Crystal; Space group; Case; Method; Result
Ga2Ni5Pt; I4/mmm; Co_Pt center, 1 in 4; r²SCAN; "length of lattice vector a 5.091 Å; c-axis lattice parameter 7.220 Å; mean dopant–neighbour distance over the 12 closest atoms 2.500 Å; ΔV_atom/V_atom -1.445 %"
Mn3Ge; P63/mmc; In_Ge center, 16.7% In; GGA-PBEsol; "length of lattice vector a 5.126 Å; c-axis lattice parameter 4.128 Å; mean dopant–neighbour distance over the 12 closest atoms 2.630 Å; ΔV_atom/V_atom 2.199 %"
LuScHfO5; Cmc21; Cl substituting for O (site 2 of 5), 1 in 20; HSE; "length of lattice vector a 3.990 Å; unit-cell edge length b 10.58 Å; c-axis lattice parameter 10.74 Å; ΔV_atom/V_atom 0.292 %"
TiMoC; R3m; Cr substituting for Mo (site 2 of 2), 1 in 8; r²SCAN; "length of lattice vector a 5.927 Å; c-axis lattice parameter 14.77 Å; mean dopant–neighbour distance over the 3 closest atoms 1.969 Å; ΔV_atom/V_atom -1.257 %"